Simulation summary

gas-phase oxidative addition IrCp + SiH4 → IrH(SiH3)Cp
functional: ωB97X-D3(BJ)
Hirshfeld atomic charge q(Ir) in the product: 0.08 e